formula & case & method & remark & log10 of the reaction probability per collision from the gas (300 °C, if the layer doesn't block it) \\
\hline
the reaction N2H4* → 2 NH2* on Mo(110) precovered with 3.6 PF3 per nm² & 1.12 nm² cell & harmonic transition-state theory on rev-vdW-DF2 & this method missed its lab check on clean surfaces' barriers; any barrier to entering the layer is left out & 0.0 \\
reaction Ru(cymene)(tmm)* → Ru(CH2C(CH)CH2)(cymene)* + H* on Ru(0001) precovered with 7.5 NH per nm² & 1.59 nm² cell, cymene: p-cymene, tmm: trimethylenemethane & harmonic transition-state theory on r²SCAN+rVV10//rev-vdW-DF2 & the same calculation in rev-vdW-DF2 missed its lab check on clean surfaces' barriers; the layer has a lower arrangement that the search missed; any barrier to entering the layer is left out; may be too fast, as any rise to the separated fragments isn't counted & -1.2 \\